DFT results

[HSE12s] BaCuO₄ [P1̄] (remark: doubtful): hole mass (harmonic mean over directions) = 3.696 m_e
[HISS] CaGa₂SnO₆ [R3̄] (remark: doubtful): hole mass (harmonic mean over directions) = 1.494 m_e
[HSE06] Al5N3As2 [C2]: hole mass (harmonic mean over directions) = 1.207 m_e
[r2SCAN] LaBiPbSnO₆ [R3] (remark: doubtful: two programs disagree under PBEsol): hole mass (harmonic mean over directions) = 3.025 m_e
[LDA] In₂GaP₂As [Cm] (remark: doubtful: the gap is so narrow that the bands may be inverted): hole mass (harmonic mean over directions) = 0.060 m_e
[r2SCAN] BeAg₂SiTe₂Se₂ [C2] (remark: doubtful): hole mass (harmonic mean over directions) = 0.759 m_e
[r2SCAN] K4ZnCdPbSn [Cm] (remark: doubtful: the gap is so narrow that the bands may be inverted): hole mass (harmonic mean over directions) = 0.676 m_e
[HSE06] AlSiO₃ [P3̄1m]: hole mass (harmonic mean over directions) = 0.866 m_e